Calculated properties

PET-OMAD-S (machine-learned potential) gives cubic Laves phase CaIr2 an isotropic aggregate V_P of 4.379 km s⁻¹, a speed of sound (shear waves, polycrystal) of 2.212 km s⁻¹ and an elastic-constant Debye temperature T_D of 284.6 K.